First-principles data

Within DFT (PBEsol), Nb₂TiYGe₂ (#99) is found to have a softest optical mode frequency at q = 0 (negative if unstable) of 114.2 1/cm.
Within MACE-MPA-0 (machine-learned potential), Ni₄CuRh₃ (#123) is found to have a softest optical mode frequency at q = 0 (negative if unstable) of 72.21 1/cm.
Within DFT (PBEsol), Cu₂NiIr (#25) is found to have a softest optical mode frequency at q = 0 (negative if unstable) of 107.4 1/cm, a total EPC strength λ of 0.334 and an electronic MFP λe (T = 300 K) of 5.348 nm.
Within MACE-MPA-0 (machine-learned potential), Mg6In2N (P4/mmm) is found to have a softest optical mode frequency at q = 0 (negative if unstable) of 75.93 1/cm.
Fe₃Ir₃CrV (#187) was studied in DFT (r2SCAN) (remark: doubtful), where its softest optical mode frequency at q = 0 (negative if unstable) equals 96.58 1/cm.
Within DFT (r2SCAN), Al₂Ga₃N₄P (#160) ((101̄0) plane strained biaxially by +1%, remaining dimensions unchanged) is found to have a softest optical mode frequency at q = 0 (negative if unstable) of 73.81 1/cm.
Within hybrid DFT (HSE06), CuIr₂W (#139) is found to have a softest optical mode frequency at q = 0 (negative if unstable) of 126.3 1/cm.
Within DFT (PBEsol), GaHf₂C (#160) is found to have a softest optical mode frequency at q = 0 (negative if unstable) of 101.2 1/cm, a phonon-induced electrical resistivity parallel to the basal plane at 300 K of 12.95 μΩ cm, a phonon-induced electrical resistivity in the c direction at 300 K of 99.95 μΩ cm, a total EPC strength λ of 0.256 and an electronic MFP λe (T = 300 K) of 11.28 nm.
Within DFT (r2SCAN), MgHg3SeTe3 (R3m) is found to have a softest optical mode frequency at q = 0 (negative if unstable) of 15.89 1/cm.
Within DFT (PBEsol), LiNaSe (#131) is found to have a softest optical mode frequency at q = 0 (negative if unstable) of 76.76 1/cm, a one-third of the trace of the high-frequency dielectric tensor of 4.139, an orientationally averaged refractive index in the long-wavelength limit of 2.034 and an extraordinary minus ordinary refractive index of 0.000.
PtCuCaSi₂ (#119) (+2.4% (001) biaxial strain) was studied in DFT (r2SCAN), where its softest optical mode frequency at q = 0 (negative if unstable) equals 72.18 1/cm.
Within SevenNet-l3i5 (machine-learned potential), Al₅Co (#140) is found to have a softest optical mode frequency at q = 0 (negative if unstable) of 104.4 1/cm.